Si(111), with one H on each top Si atom, band of the Si-H stretch of SiH bonded to three Si (4 modes per cell) at the reacting site before the step Si-H* + MoO2Cl2 → Si-MoO2Cl* + HCl, 1.2 nm² cell
functional: DFT (PBEsol)
remark: not checked against measurements; rough, from few k-points
per-cell infrared absorption intensity summed over x and y in the surface plane: 0.0 km/mol

(101)-oriented alpha-cristobalite SiO$_2$ with 4.9 surface NH$_2$ sites per nm², band of the rock of CH3 bonded to C (mixed with the rock of CH2 bonded to C and N; the 4th highest in wavenumber of 4 such; 2 modes per cell) at the reacting site after the step N-H* + Hf(NEtMe)4 → N-Hf(NEtMe)3* + HNEtMe, 1.6 nm² cell
functional: DFT (PBEsol)
remark: not checked against measurements; one of several forms of this termination; the product may have lower forms; rough, from few k-points
per-cell infrared absorption intensity summed over x and y in the surface plane: 2.6 km/mol